Simulation summary

Co6FeMn (Amm2) by DFT (r2SCAN) => net magnetic moment 2.23 μB/atom
HgLa3O2 (C2/m) by DFT (r2SCAN) (remark: the magnetic order is undecided) => net magnetic moment 0.01 μB/atom
Hf4KSe8 (R-3m), (0001)-oriented surface by DFT (r2SCAN) => work function 2.59 eV
Hf6NiAl2 (P-62m) by DFT (r2SCAN) => volume 19.5 Å³/atom
GdBO3 (C2/c) by DFT (r2SCAN) => density 6.34 g/cm³, energy above competing phases -75 meV/atom, cohesive energy 7.03 eV/atom
Na2NdP5O15 (Cc), (110) surface by DFT (r2SCAN) (remark: may be polar) => surface energy 0.88 J/m2
In12SrO19 (P63/mmc) by r2SCAN+rVV10 => net magnetic moment 0.00 μB/atom
SnZn3Cs2P4 (C222), temperature: 300, mass of: Cs, mass: 1.0 by Boltzmann equation in r2SCAN+rVV10, with Cs's mass set to 1 => share of the lattice thermal conductivity that is tunnelling between modes at 300 K by the Boltzmann equation in r2SCAN, with one element's mass changed 6.00 %, share of the heat-carrying phonons' scattering that is by four-phonon collisions at 300 K by the Boltzmann equation in r2SCAN, with one element's mass changed 7.0 %, free path beyond which half of the heat is carried at 300 K by the Boltzmann equation in r2SCAN, with one element's mass changed 43.9 nm, lattice thermal conductivity along a at 300 K by the Boltzmann equation in r2SCAN, with one element's mass changed 2.24 W/(m K), lattice thermal conductivity along b at 300 K by the Boltzmann equation in r2SCAN, with one element's mass changed 3.45 W/(m K), lattice thermal conductivity along c at 300 K by the Boltzmann equation in r2SCAN, with one element's mass changed 3.30 W/(m K)
Ni2Zr2P3 (C2/m), (001)-oriented surface, no spin by DFT (r2SCAN) => surface energy 1.31 J/m2
Al2CS (P-3m1), temperature: 900, bands: hse06, carriers: holes, doping: 19 by r2SCAN's bands fitted to HSE06's (with spin-orbit coupling) => band gap of the bands used, in HSE06 with spin-orbit coupling 3.36 eV
Al2Si2O7 (C2/c), temperature: 300, grain: 1000 by DFT (r2SCAN) => lattice thermal conductivity along c at 300 K by the Boltzmann equation in r2SCAN 22.84 W/(m K)
AgHg2AlS4 (I-42m) by DFT (r2SCAN) => density 5.86 g/cm³, energy above competing phases 22 meV/atom, cohesive energy 2.96 eV/atom
BeLiAs (P4/nmm) by an optimally tuned hybrid with spin-orbit coupling => calculated band gap 1.70 eV
Re2Lu5O12 (C2/m), gap: HSE06, wavelength: 210, period: 109, width: 33, height: 163 by r2SCAN with the gap of HSE06, with independent particles => film's refractive index n at 210 nm 2.10, film's extinction coefficient k at 210 nm 0.53
high-temperature clinoenstatite (magnesium metasilicate) (C2/c) by r2SCAN with the gap of HSE06, with independent particles => film's extinction coefficient k at 365 nm 0.00, film's refractive index n at 365 nm 1.64
Na5YO4 (Pbca), (111) surface by DFT (r2SCAN) => ionization energy 2.43 eV
InHf3C2 MAX phase by the bands' velocities (r2SCAN, with PBEsol's spin-orbit correction) => plasma energy in r2SCAN 3.58 eV
Pd3Ti2 (Cmcm) by r2SCAN, from the Fermi surface => mean plasma frequency 3.01 eV
Ag3CdI3 (C2/m) by r2SCAN+rVV10 => net magnetic moment 0.00 μB/atom
CdAg2SiTe4 (I-42m) by r2SCAN+rVV10 => bulk modulus 48 GPa
1T-hafnium(IV) telluride (P-3m1) by DFT (r2SCAN) => volume 32.5 Å³/atom
LaPt2B2C (lanthanum platinum borocarbide) (I4/mmm) by the Boltzmann equation for a metal (on r2SCAN's electron-phonon coupling, with PBEsol's spin-orbit correction) => mean free path of electrons at 300 K in r2SCAN, with any correction for spin-orbit coupling 4.8 nm, phonon-limited resistivity at 300 K 39.33 μΩ cm, resistivity at 300 K of a square wire 8 nm wide in r2SCAN, with any correction for spin-orbit coupling 53.2 μΩ cm, Drude lifetime of the electrons at 300 K in r2SCAN, with any correction for spin-orbit coupling 6.6 fs, ratio of the highest to the lowest resistivity by direction in r2SCAN, with any correction for spin-orbit coupling 1.36, phonon-limited resistivity at 300 K along the best direction in r2SCAN, with any correction for spin-orbit coupling 35.88 μΩ cm
SnGa2MgN4 (I-42m), (102)-oriented surface by r2SCAN+rVV10 => ionization energy 5.10 eV
Cu2SrO2 (I41/amd), carriers: both by PBEsol, with the gap widened to HSE06's => electronic permittivity with the gap widened to HSE06's 5.1, static permittivity with the gap widened to HSE06's 14.4